First-principles data

Compound, Theory, Remark, Result
amorphous Tb0.6Si0.4O1.7 on GaN, r²SCAN with hybrid band edges, a learned potential made the glass; 4f levels left out, ΔE_v (GaN relative to Tb0.6Si0.4O1.7) 0.988 eV
crystalline IrRu on amorphous Al2O3 with 7 O/nm² between them, r²SCAN with HSE06 band edges, a learned potential made the glass; doubtful, φ_Bp 2.257 eV
"crystalline Nb3HfN4/a-Al2O3 gate stack, interfacial oxygen 4.5 nm⁻²", r²SCAN with HSE06 band edges, a learned potential made the glass; doubtful, φ_Bp 3.27 eV
crystalline W3AlN4 on amorphous Al2O3 with 4.5 O/nm² between them, r²SCAN with HSE06 band edges, a learned potential made the glass; doubtful, φ_Bp 3.643 eV